Computed values

compound & symmetry & theory & result \\
\hline
cubic Bi2 Ca6 N1 O1 & Fm-3m, No. 225 & DFT-r2SCAN & g(E$_{F}$) 0.23 per eV per atom \\
monoclinic Al3 In1 Y3 & C2/m, No. 12 & DFT-r2SCAN & formation energy from the elements -0.5 eV/atom \\
KMnP4O12 & C2/m & r2SCAN+U & magnitude of the Mn quadrupole coupling constant 38.6 MHz; max. NQR freq. (Mn) 11.6 MHz \\
monoclinic O8 P2 Pu1 Ra1 & C2/c, No. 15 & DFT-r2SCAN & modulus of the Pu atomic spin moment with SO coupling 3.50 μ_B; total spin moment M$_{spin}$ with spin–orbit coupling (SOC) 3.86 μB per formula unit \\
Ba4Y2Cu5FeO14 & Cmmm & r2SCAN+U & stiffness matrix element C$_{11}$ 276 GPa; stiffness matrix element C$_{12}$ 65.0 GPa; stiffness matrix element C$_{13}$ 125 GPa; stiffness matrix element C$_{22}$ 154 GPa; stiffness matrix element C$_{23}$ 65.9 GPa; stiffness matrix element C$_{33}$ 238 GPa \\
LiV3O8 & P21/m & DFT-r2SCAN & electric field gradient V$_{zz}$ at Li -0.124 ×10²¹ V/m²; EFG asymmetry parameter η at the Li site 0.94; magnitude of the Li quadrupole coupling constant 0.119 MHz; max. NQR freq. (Li) 0.068 MHz \\
TiNb2C3 & C2/m & DFT-r2SCAN & plasma energy 5.67 eV; Fermi-surface rms average of v$_{F}$ 6.47 ×10⁵ m/s; ρ·λ 10.3 ×10⁻¹⁶ Ω m²; minimum plasma energy ħω_p 5.30 eV; max. plasma freq. 6.06 eV; resistivity scaling figure of merit ρλ for the best axis 9.11 ×10⁻¹⁶ Ω m² \\
LiCoGaF6 & P42nm & DFT-HSE06 & max abs(m) in Co atomic spheres 2.66 μ_B \\